{"compound": "(100) tetragonal NpOSe surface", "space_group": "P4/nmm", "system": "5.7 Å thick", "method": "DFT-r2SCAN", "electron affinity [eV]": 4.7}